{"formula": "monoclinic HfV3S3Se5", "sg": "Pm", "case": "lattice parameters set to HfPt3S3Se5 values", "xc": "r2SCAN+D3(BJ)", "⟨d_NN⟩ [angstrom]": 2.454, "mean V-site bond distance (CN = 6) [angstrom]": 2.505}
{"formula": "hexagonal HfZr2B6", "sg": "P6/mmm", "xc": "DFT-HSE06", "electronic DOS in a window of about ±0.2 eV centered on the Fermi energy [states/eV per atom]": 0.086, "isotropic shear modulus μ (Hill approximation) [GPa]": 258.8, "VRH-averaged elastic modulus E [GPa]": 580.2, "c11 [GPa]": 620.1, "c12 [GPa]": 56.89, "c13 [GPa]": 118.8}
{"formula": "monoclinic LuYTa2O8", "sg": "P2", "xc": "DFT-PBEsol", "low-frequency dielectric constant": 17}
{"formula": "Zn4STe3", "sg": "R3m", "xc": "DFT-HSE06", "calculated bandgap energy [eV]": 1.4}
{"formula": "hexagonal Ta2NbSn3Se6", "sg": "P-62m", "xc": "LAK", "remark": "doubtful: it includes the strain energy of another functional's geometry", "E_mix (ref. TaSnSe2 and NbSnSe2, both P-6m2) [meV per atom]": -1.911}
{"formula": "rhombohedral CdHg4Zn3Se8", "sg": "R3m", "xc": "DFT-HSE06", "m_e* [m_e]": 0.06}
{"formula": "tetragonal Ag2CoAl3", "sg": "P4/mmm", "case": "lattice parameters set to Ir2CoAl3 values", "xc": "DFT-r2SCAN", "lowest ω_opt(Γ) (< 0 if imaginary) [cm^-1]": 104.6}
{"formula": "cubic CuPdZnGa", "sg": "F-43m", "xc": "r2SCAN+rVV10", "volume per atom [Å³/atom]": 13}
{"formula": "rhombohedral W2NiAl3", "sg": "R-3m", "case": "-4.5% strain along [0001], no Poisson relaxation", "xc": "OFR2", "electronic DOS in a window of about ±0.2 eV centered on the Fermi energy [states/eV per atom]": 0.380, "energy difference ΔE with respect to the unstrained lattice [meV per atom]": 46.50, "uniaxial normal stress (compression negative) [GPa]": -25.26}
{"formula": "tetragonal YGaO2S", "sg": "P4mm", "xc": "DFT-r2SCAN", "m_e* [m_e]": 0.27}
{"formula": "trigonal Ba3Zr2PbO9", "sg": "P-3m1", "case": "-0.75% (0001) biaxial strain", "xc": "vdW-DF-cx", "calculated bandgap energy [eV]": 3.0}
{"formula": "YRu2AsSi", "sg": "I4mm", "xc": "DFT-r2SCAN", "room-temperature resistivity [μΩ·cm]": 14}